DFT results

r2SCAN ΔSCF on r2SCAN+rVV10 geometries predicts that a surface Hf atom (bonded to 6 O; 0.9 Å below the adsorbate-free surface's top heavy atom) beside reacted H2S (split into SH (on Hf) and H (on O)) on bare m-HfO$_{2}$(001) surface (adsorption density 0.95 nm⁻²) (remark: its lab check passed, but had no case like this; the surface is metastable, as it has a lower form; other products may be lower; less sure for a transition metal in a compound) has a core-level Hf 4f7/2 binding-energy shift (relative to the substrate's own line) of 0.05 eV, an initial-state part of the Hf 4f7/2 shift (relative to the substrate's own line) of -0.15 eV and a final-state (screening) part of the Hf 4f7/2 shift (relative to the substrate's own line) of 0.20 eV.